Calculated properties

GeHfO4 (space group P21/m), -1.5% uniaxial strain along [100] | PBEsol | electron effective mass m*: 0.65 mₑ
MgGe3Cd2O6 (space group P4mm), at 3 GPa | LDA | electron effective mass m*: 1.58 mₑ
PbZnI<sub>4</sub> (space group P3m1) | PBEsol+D3 | electron effective mass m*: 0.40 mₑ
BaPbSn<sub>2</sub>O<sub>6</sub> (space group I-42m), +1.5% biaxial strain in the (001) plane | PBE | electron effective mass m*: 0.48 mₑ
Hf2ZrO6 (space group P-3m1) | r2SCAN | electron effective mass m*: 1.13 mₑ
InGa<sub>3</sub>Se<sub>4</sub> (space group Cm), +1.6% biaxial strain in the (100) plane | r²SCAN+D3(BJ) | electron effective mass m*: 0.12 mₑ
PbLa<sub>2</sub>TiO<sub>6</sub> (space group R32), at 6 GPa | r²SCAN+rVV10 | electron effective mass m*: 2.94 mₑ
Mg<sub>3</sub>Zn<sub>2</sub>S<sub>3</sub>Se<sub>2</sub> (space group R3m) | LDA | electron effective mass m*: 0.16 mₑ